Ca₃In₂O₆ (Pbam, #55), temperature: 300 by self-consistent phonons (a learned potential corrected by r2SCAN, on DFT's structure as the potential relaxed it when warm) → lowest static frequency in the superlattice at 300 K by SCPH in a potential corrected to r2SCAN 30 cm⁻¹, static frequency of the softest mode that doubles the cell at 300 K by SCPH in a potential corrected to r2SCAN 61 cm⁻¹, static frequency of the lowest optical mode at Γ at 300 K by SCPH in a potential corrected to r2SCAN 30 cm⁻¹, anharmonicity σ at 300 K by SCPH in a potential corrected to r2SCAN 0.243, volume at 300 K by SCPH in a potential corrected to r2SCAN 13.48 Å³ per atom, vibrational free energy at 300 K by SCPH in a potential corrected to r2SCAN 26.4 meV per atom
OsTc₃Y₂ (P6₃/mmc, #194), temperature: 300 by self-consistent phonons (a learned potential corrected by r2SCAN, on DFT's structure as the potential relaxed it when warm) → lowest static frequency in the superlattice at 300 K by SCPH in a potential corrected to r2SCAN -1 cm⁻¹, static frequency of the softest mode that doubles the cell at 300 K by SCPH in a potential corrected to r2SCAN 38 cm⁻¹, static frequency of the lowest optical mode at Γ at 300 K by SCPH in a potential corrected to r2SCAN 63 cm⁻¹, anharmonicity σ, with zero-point motion, at 300 K by SCPH in a potential corrected to r2SCAN 0.27, volume at 300 K by SCPH in a potential corrected to r2SCAN 18.32 Å³ per atom, vibrational free energy at 300 K by SCPH in a potential corrected to r2SCAN -33.5 meV per atom
CaF₆Pa (P321, #150), temperature: 300 by self-consistent phonons (a learned potential corrected by r2SCAN, on DFT's structure as the potential relaxed it when warm) → lowest static frequency in the superlattice at 300 K by SCPH in a potential corrected to r2SCAN -34 cm⁻¹, static frequency of the softest mode that doubles the cell at 300 K by SCPH in a potential corrected to r2SCAN -22 cm⁻¹, static frequency of the lowest optical mode at Γ at 300 K by SCPH in a potential corrected to r2SCAN -34 cm⁻¹, static frequency of the lowest optical mode at Γ, if it's polar, at 300 K by SCPH in a potential corrected to r2SCAN -34 cm⁻¹, anharmonicity σ at 300 K by SCPH in a potential corrected to r2SCAN 0.296, volume at 300 K by SCPH in a potential corrected to r2SCAN 12.99 Å³ per atom
LaRh3P (P4mm), temperature: 300 by self-consistent phonons (a learned potential corrected by r2SCAN, on DFT's structure as the potential relaxed it when warm) → lowest static frequency in the superlattice at 300 K by SCPH in a potential corrected to r2SCAN 42 cm⁻¹, static frequency of the softest mode that doubles the cell at 300 K by SCPH in a potential corrected to r2SCAN 54 cm⁻¹, static frequency of the lowest optical mode at Γ at 300 K by SCPH in a potential corrected to r2SCAN 97 cm⁻¹, anharmonicity σ, with zero-point motion, at 300 K by SCPH in a potential corrected to r2SCAN 0.20, volume at 300 K by SCPH in a potential corrected to r2SCAN 17.49 Å³ per atom, vibrational free energy at 300 K by SCPH in a potential corrected to r2SCAN -23.5 meV per atom